Calculated properties

We ran RPBE//r2SCAN+rVV10 on the etch reaction MnCl2(s) + PMe3(g) → MnCl2(PMe3)(g) of MnCl2 bulk (R-3m) (remark: only r2SCAN+rVV10 has a lab check's verdict) and found that its overall reaction energy per removed atom is 0.05 eV.